r2SCAN predicts that cobalt-site silver in cubic intermetallic Co2FeAl (#225) (x_Ag = 12.5%) (remark: doubtful) has a spin polarisation near the Fermi level of 5.64 %.
PBEsol gives Ni substituting for Pt (next to 6 Pt and 6 Rh) in Rh2Pt7 (P-31m) (1 in 21) a spin polarisation near the Fermi level of -2.74 % and a largest spin moment on one atom of 0.682 μB.
r2SCAN+rVV10 gives bromine-site chlorine (next to 3 Mn) in rhombohedral manganese iron bromide MnFeBr4 (#166) (sublattice concentration 1/16) a spin polarisation near the Fermi level of -99.94 %, a net spin moment of the cell of 36 μB and a largest spin moment on one atom of 4.595 μB.
rMS-RPBEl gives Ni substituting for Fe in FeSi (Pm-3m) (1 in 16) a spin polarisation near the Fermi level of 14.51 %, a net spin moment of the cell of 2.004 μB and a largest spin moment on one atom of 0.431 μB.
r2SCAN gives orthorhombic Hf2Ti7MnNb2N12 (#74) (widely separated impurity pair) a spin polarisation near the Fermi level of -1.64 % and an interaction energy of the pair (negative for attraction) of 0.013 eV.
PBEsol predicts that monoclinic intermetallic Ti4Co3Pt (#12) (remark: doubtful: the cells may differ in a second way, such as a distortion that only some of them made, so their differences needn't come from the stated change) has a spin polarisation near the Fermi level of 1.37 % and a largest spin moment on one atom of 0.449 μB.
PBEsol predicts that the (11-20) surface of rhombohedral intermetallic IrCo2Pt (#166) (4.0 Å thick film) (remark: doubtful) has a spin polarisation near the Fermi level of -39.98 %.
HSE06 gives orthorhombic ytterbium cobalt nickel silicide YbCoNiSi2 (#22) a spin polarisation near the Fermi level of 9.01 % and a largest spin moment on one atom of 1.319 μB.